Task: estimate the r2SCAN meta-GGA result for B$_2$N$_2$ScTi$_2$ (space group R-3m).
Answer: energy of formation -1.64 eV per atom

Q: What does r2SCAN meta-GGA give for D011 nickel trialuminide?
A: The energy of formation is -0.41 eV per atom.
In the lab, it shows a formation enthalpy of -36 kcal/mol, or -0.39 eV/atom (orthorhombic, 298 K).

Task: estimate the r2SCANh result for BiLuS$_3$ (space group Pnma).
Answer: energy of formation -1.37 eV per atom

Task: estimate the r2SCAN+U result for CrF$_6$LiNi (space group P4$_2$nm).
Answer: energy of formation -2.85 eV per atom

Task: estimate the r2SCAN meta-GGA result for Ga$_2$GeN$_4$Zn (space group Pc).
Answer: energy of formation -0.47 eV per atom

Task: estimate the r2SCAN meta-GGA result for BaTa3Nb5O14 (space group Pmc21).
Answer: energy of formation -2.84 eV per atom

Q: What does r2SCAN meta-GGA give for Ag$_2$AlGaTe$_4$ (space group I-42m)?
A: The energy of formation is -0.36 eV per atom.

Task: estimate the vdW-DF-cx result for Sn2Te5 (space group R-3m).
Answer: energy of formation -0.13 eV per atom

Task: estimate the r2SCAN meta-GGA result for Al$_5$GaTe$_9$ (space group Cm).
Answer: energy of formation -0.52 eV per atom

Task: estimate the r2SCAN+rVV10 result for Pb7Sb2F20 (space group P-1).
Answer: energy of formation -2.55 eV per atom

Q: What does r2SCAN meta-GGA give for BeHfSi (space group P6$_3$/mmc)?
A: The energy of formation is -0.69 eV per atom.

Task: estimate the DFT (PBEsol) result for AsHf$_4$Si$_3$Te$_4$ (space group P-42m).
Answer: energy of formation -0.78 eV per atom

Q: What does r2SCAN+rVV10 give for Mg$_2$S$_4$Sn (space group P2/m)?
A: The energy of formation is -1.15 eV per atom.

Task: estimate the HSE06+D3 result for SSeSn (space group R3m).
Answer: energy of formation -0.46 eV per atom

Q: What does r2SCAN meta-GGA give for Al$_6$Mg$_5$O$_{14}$ (space group Pmma)?
A: The energy of formation is -3.17 eV per atom.

Task: estimate the r2SCAN meta-GGA result for N$_4$OTa$_4$ (space group I4/m).
Answer: energy of formation -1.41 eV per atom

Q: What does HSE06 hybrid DFT give for Cu$_2$HgS$_4$Si (space group I-42m)?
A: The energy of formation is -0.53 eV per atom.

Task: estimate the r2SCAN meta-GGA result for As$_{12}$Fe$_3$RhY (space group P2$_1$/m).
Answer: energy of formation -0.38 eV per atom

Task: estimate the r2SCAN+U result for CrLiNiO$_8$P$_2$ (space group Pc).
Answer: energy of formation -2.35 eV per atom

Task: estimate the r2SCAN meta-GGA result for LaO$_2$Si$_3$ (space group P-3m1).
Answer: energy of formation -1.93 eV per atom

Task: estimate the DFT (PBEsol) result for Ga$_2$HfMg (space group P4/mmm).
Answer: energy of formation -0.36 eV per atom

Task: estimate the DFT (PBEsol) result for Be$_4$Fe$_5$OsSi$_6$ (space group P4/mmm).
Answer: energy of formation -0.47 eV per atom

Q: What does r2SCAN meta-GGA give for B$_2$Ta$_2$W (space group P4/mbm)?
A: The energy of formation is -0.73 eV per atom.

Task: estimate the HSE06 hybrid DFT result for lead molybdenum oxide (PbMoO$_4$) (space group I4$_1$/amd).
Answer: energy of formation -1.76 eV per atom
In experiments on PbMoO4 (wulfenite, I41/a), the formation enthalpy is -1051.9 kJ/mol, or -1.817 eV/atom (298.15 K).

Q: What does r2SCAN+rVV10 give for BiHgSb (space group C2/m)?
A: The energy of formation is 0.05 eV per atom.

Q: What does HSE06 hybrid DFT give for LaRh$_3$Te$_6$ (space group Cmc2$_1$) (spin polarisation off)?
A: The energy of formation is -0.88 eV per atom.

Task: estimate the r2SCAN meta-GGA result for BBeSc (space group P6$_3$/mmc).
Answer: energy of formation -0.40 eV per atom

Q: What does HSE06 hybrid DFT give for CsSr2I5 (space group P21/c)?
A: The energy of formation is -1.85 eV per atom.

Task: estimate the r2SCAN meta-GGA result for InN$_3$Y$_4$ (space group P6$_3$/mmc).
Answer: energy of formation -1.60 eV per atom

Task: estimate the r2SCAN meta-GGA result for CuLa$_2$SeSi (space group P6$_3$/mmc).
Answer: energy of formation -1.36 eV per atom

Task: estimate the r2SCAN+rVV10 result for GeS$_2$Sr$_3$ (space group C2/m).
Answer: energy of formation -1.77 eV per atom

Task: estimate the r2SCAN meta-GGA result for Ge$_{19}$In$_4$K$_4$ (space group P-43n).
Answer: energy of formation -0.11 eV per atom